First-principles data

HSE06 hybrid DFT run on CsNa2ScP2O8 in P-3m1 finished: lowest optical phonon at the zone centre (negative if imaginary) = -136.0 cm⁻¹
HSE06+D3(BJ) run on Al4TeSeS2 in R3m, at 1 GPa finished: lowest optical phonon at the zone centre (negative if imaginary) = 30.55 cm⁻¹